Calculated properties

Compound; Symmetry; Theory; Remark; Formation energy from the elements [eV/atom]
trigonal Pb3Ge3S2Se4; P-3m1; hybrid DFT (HSE06); -; -0.34
triclinic Li2HAsS4; P1; DFT (r2SCAN); -; -0.66
Sc3BiO; Pm-3m; vdW-DF2; -; -1.40
tetragonal HgIrBa2N; P4/mmm; BEEF-vdW; -; -0.54
hexagonal PbZnCe; P6_3/mmc; DFT (r2SCAN); doubtful: it includes the strain energy of another functional's geometry; -0.39
NbRu4Al3; I4/mmm; PET-MAD-S 1.6 (machine-learned potential); -; -0.71
hexagonal ScBr2I; P6_3/mmc; WC; doubtful: it includes the strain energy of another functional's geometry; -1.33
monoclinic BiCoS3; C2/m; rev-vdW-DF2; -; -0.40